First-principles data

Compound, Symmetry, Case, Theory, Remark, Energy of substitution [eV]
delafossite InCuO2, -, "Pd_In defect, sublattice concentration 1/7", r2SCAN meta-GGA, -, 3.65
antiperovskite AuRb3O, -, "Zn_Au defect, sublattice concentration 1/7", DFT (PBEsol), -, 1.29
intermetallic Ca2Zn4InGa3, C222, "Li_Zn defect (site 1 of 3), sublattice concentration 1/12", optB88-vdW, doubtful: it includes the strain energy of another functional's geometry, -0.06
CdSn5Te6 (cadmium tin telluride), C2/m, "Bi_Sn defect (site 1 of 3), sublattice concentration 1/15", r2SCAN+SOC, doubtful: it includes the strain energy of another functional's geometry, 0.41
Ag7Al3, P-1, "Pb substituting for Al (next to 12 Ag), 1 in 9", HSE06 hybrid DFT, -, 0.70
Al2Te2BrI, Cm, "Bi_Te defect (site 1 of 2), sublattice concentration 1/12", PBEsol+D3(BJ), doubtful: it includes the strain energy of another functional's geometry, 1.88
delta-Ni2Al3, -, "Si_Ni defect, sublattice concentration 1/18", DFT-LDA, doubtful: it includes the strain energy of another functional's geometry, 1.66
Bi2OS2, Cmc21, "Pb substituting for Bi (3-fold site), 1 in 12", MACE-MPA-0 (machine-learned potential), -, -0.25
NaBGeO4, I-4, "Zn_Na defect, sublattice concentration 1/8", PET-MAD-S 1.6 (machine-learned potential), -, 2.17
RhCuSe4 (rhodium copper selenide), P2/m, "Mn_Cu defect, sublattice concentration 1/4", r2SCAN+rVV10, doubtful: it includes the strain energy of another functional's geometry, -1.05
WCs2SBr5, I4mm, "P_S defect, sublattice concentration 1/4", DFT (PBEsol), -, 1.40
Ca4IrO6, R-3c, "C substituting for O, 1 in 24", r2SCAN+rVV10, doubtful: it includes the strain energy of another functional's geometry, 5.65